Simulation summary

According to r²SCAN, strontium copper phosphide (SrCu2P4) (Fddd) has an ε_2 at 0.5 eV excluding the intraband (Drude) term of 5.9, an ε_2 at 0.75 eV excluding the intraband (Drude) term of 6.4, an ε_2 at 1 eV excluding the intraband (Drude) term of 5.9, an ε_2 at 1.25 eV excluding the intraband (Drude) term of 5.9, an ε_2 at 1.5 eV excluding the intraband (Drude) term of 6.2 and an ε_2 at 2 eV excluding the intraband (Drude) term of 8.0. According to r²SCAN, YMg4Ag intermetallic (Pmma) has a ρ × λ (worst axis) of 22.6 ×10⁻¹⁶ Ω m².